Rb2TiF5 in Immm, #71 was studied in GAM, where its total magnetic moment per atom equals 0.12 μB per atom.
Within vdW-DF-cx, FeCo3Ga2(101) in P4/mmm, #123 (10.8 Å thick film) is found to have a total magnetic moment per atom of 0.88 μB per atom.
Within GGA-PBEsol, Eu5Pd2 in C2/c, #15 is found to have a total magnetic moment per atom of 5.13 μB per atom.
Within r²SCAN, Ti6Co5Cu(001) in Immm, #71 (18.8 Å thick film) (remark: doubtful) is found to have a total magnetic moment per atom of 0.18 μB per atom.
Within r²SCAN, ordered ScMnSi0.5Ge0.5 in Pmn2_1, #31 (remark: not the ground state) is found to have a total magnetic moment per atom of 1.16 μB per atom.
The (100) surface of LaFeGe3 in I4mm (8.6 Å film) was studied in r²SCAN, where its total magnetic moment per atom equals 0.31 μB per atom.
The (111) surface of Rh3Ni in Pm-3m (8.6 Å film) was studied in GGA-PBEsol (remark: doubtful), where its total magnetic moment per atom equals 0.56 μB per atom.
Within GGA-PBEsol, Hf3TiCrN4 in Cm, #8 is found to have a total magnetic moment per atom of 0.03 μB per atom.
A (001)-oriented film of Fe4Al3 (approximately 10 Å thick, {100} in cubic notation, with gallium replacing the outermost aluminum) was studied in WC, where its total magnetic moment per atom equals 1.15 μB per atom.
A sheet of VCdI4 in C2/m (1 layer) was studied in r2SCAN+D3(BJ), where its total magnetic moment per atom equals 0.50 μB per atom.
Within GGA-PBEsol, the (001) surface of GdRuO4 in P21/c (10.8 Å film) (remark: not the ground state; doubtful) is found to have a total magnetic moment per atom of 1.21 μB per atom.
Within r²SCAN, Co3CuAl4(110) in P2/m, #10 (4.6 Å thick film) is found to have a total magnetic moment per atom of 0.25 μB per atom.
Within vdW-DF-cx, Fe2CoPd3 in P4/mmm is found to have a total magnetic moment per atom of 1.48 μB per atom.
CsCo2S2(100) in I4/mmm, #139 (7.4 Å thick film) was studied in r²SCAN, where its total magnetic moment per atom equals 0.65 μB per atom.
PuIn in P4/mmm, #123 was studied in DFT-LDA, where its total magnetic moment per atom equals 2.78 μB per atom.
TiAl3Co2Cu4 in Amm2 was studied in GGA-PBEsol, where its total magnetic moment per atom equals 0.08 μB per atom.
Within GGA-PBEsol, the (110) surface of triclinic CuWO4 in P-1 (6.9 Å film) (remark: not the ground state) is found to have a total magnetic moment per atom of 0.17 μB per atom.
Within GGA-PBEsol, wolframite-type NiMoO4(001) (7.3 Å thick film) (remark: not the ground state) is found to have a total magnetic moment per atom of 0.33 μB per atom.
Within HSE12s, NiCo2Pt in P3m1, #156 is found to have a total magnetic moment per atom of 1.18 μB per atom.
Tl2MnSnCl6(11-20) in R-3, #148 (14.8 Å thick film) was studied in BEEF-vdW (remark: not the ground state), where its total magnetic moment per atom equals 0.50 μB per atom.
Within r²SCAN, Co5Ni2 in C2/m is found to have a total magnetic moment per atom of 1.51 μB per atom.
RhNi3(10-10) in P6_3/mmc, #194 (8.8 Å thick film) was studied in TM, where its total magnetic moment per atom equals 0.84 μB per atom.
MnCo2PdNi4 in P-4m2 was studied in GGA-PBEsol, where its total magnetic moment per atom equals 1.11 μB per atom.
HfZrV2Se8 in C2/m was studied in HSE06+D3(BJ), where its total magnetic moment per atom equals 0.20 μB per atom.
Rb2VCl3F in Immm, #71 was studied in r2SCAN+D3(BJ)-ATM (remark: not the ground state), where its total magnetic moment per atom equals 0.43 μB per atom.
Ni(10-11) in R-3m, #166 (10.5 Å thick film) was studied in HSE, where its total magnetic moment per atom equals 0.89 μB per atom.
CoAgCu2 in R3m, #160 was studied in GGA-PBEsol, where its total magnetic moment per atom equals 0.41 μB per atom.
MnBiO4(010) in Cmmm, #65 (13.5 Å thick film) was studied in GGA-PBEsol, where its total magnetic moment per atom equals 0.47 μB per atom.
Within HSE03, the (100) surface of Mn2CrCGe in I4/mcm (10.4 Å film) is found to have a total magnetic moment per atom of 1.72 μB per atom.
Within DFT-LDA, CsFeGaF6 in P312, #149 is found to have a total magnetic moment per atom of 0.44 μB per atom.
FeCu2Pt2Pd4 in Imm2, #44 was studied in GGA-PBEsol, where its total magnetic moment per atom equals 0.49 μB per atom.
Within HISS, Sr2FeNbO6 in P21/c (remark: not the ground state) is found to have a total magnetic moment per atom of 0.50 μB per atom.